Calculated properties

When Ti4Rh3 (I4/mmm) is calculated with r2SCAN, the spin polarisation of the current, negative for the minority spin is 0.00 %, the lowest plasma frequency of any direction is 2.42 eV, the highest plasma frequency of any direction is 4.69 eV, the resistivity times mean free path is 9.8 10⁻¹⁶ Ω m², the resistivity times mean free path, along the best axis is 7.5 10⁻¹⁶ Ω m² and the resistivity times mean free path, along the worst axis is 24.4 10⁻¹⁶ Ω m².